## monoclinic niobium vanadium oxide (Nb3VO8) (Pm, No. 6)
HSE results
net magnetic moment μ: 0.25 Bohr magnetons per atom

## LaPd4Sn2 (P42/mnm)
HSE results
density of states N(E) averaged over approximately E_F ± 0.4 eV: 0.464 states/eV per atom

## hexagonal V2Ta3CN4 (P-6m2, No. 187), Ta-site Zr (site 1 of 2), 1 out of 12
PBEsol+DMFT results
maximum PM-phase persistent d-shell moment: 0.237 Bohr magnetons
largest instantaneous d-shell magnetic moment: 1.732 Bohr magnetons

## rhombohedral hafnium sulfide (HfS2) (R-3m, No. 166)
SevenNet-l3i5+D3(BJ) (machine-learned potential) results
atomic volume: 22.1 A^3/atom

## monoclinic VRh intermetallic (P2/m, No. 10), (001) surface, 13.0 Å thick film
GGA-PBEsol results
γ_surf: 2.65 J/m²

## FePd8 (I4/mmm)
BEEF-vdW results
density of states N(E) averaged over approximately E_F ± 0.2 eV: 0.985 states/eV per atom
spin polarization around the Fermi energy: -33.94 %
highest spin magnetic moment among all atomic sites: 3.310 Bohr magnetons

## cubic cadmium selenide (CdSe) (Fm-3m, No. 225), Cd-site Cu, 1 out of 16
HSE results
remark: doubtful: it includes the strain energy of another functional's geometry
substitution energy: 1.65 eV

## MgSc2Co (P4/mmm), (110) surface, 6.6 Å film
WC results
calculated E_g: 0.00 eV

## monoclinic cesium titanium telluride (CsTiTe2) (C2/c, No. 15)
r2SCAN+D3(BJ) results
remark: doubtful: it includes the strain energy of another functional's geometry
E_form: -1.07 eV per atom

## tetragonal Ru2Rh2NiAl5 intermetallic (P4mm, No. 99), (110) surface, 4.2 Å thick film
GAM results
remark: doubtful: it includes the strain energy of another functional's geometry
γ_surf: 2.59 J/m²

## rhombohedral PdNiCu2 intermetallic (R-3m, No. 166), (11-20) surface, 3.9 Å thick film
HSE results
net magnetic moment μ: 0.22 Bohr magnetons per atom

## orthorhombic Ca3Pt2Au intermetallic (Cmmm, No. 65)
MACE-MPA-0 (machine-learned potential) results
lowest q = 0 optical phonon frequency ν_opt (minus sign if imaginary): 29.48 cm^-1

## monoclinic La3Ni7Cu2 intermetallic (C2/m, No. 12), (100) surface, 12.3 Å thick film
HISS results
work function: 3.28 eV

## Zr2V2C3N (C2/m)
r²SCAN results
lattice parameter along the a axis: 5.476 Å
cell length b: 3.160 Å
c-axis length: 10.10 Å
ρ_calc: 6.464 g/cc
mean nearest-neighbour (NN) spacing: 2.184 Å
average distance between Zr and its 6 nearest neighbours: 2.270 Å

## orthorhombic Mg3Al13 intermetallic (Amm2, No. 38), Mg-site Mn (next to 10 Al and 2 Mg), 1 out of 6
HSE12 results
density of states N(E) averaged over approximately E_F ± 0.4 eV: 0.299 states/eV per atom
spin polarization around the Fermi energy: 2.21 %
net spin magnetisation per cell: 3.867 Bohr magnetons
highest spin magnetic moment among all atomic sites: 4.290 Bohr magnetons

## SrFeO6I (P312), (11-20) surface, 10.4 Å film
BLYP results
remark: not the ground state; doubtful: it includes the strain energy of another functional's geometry
γ_surf: -0.05 J/m²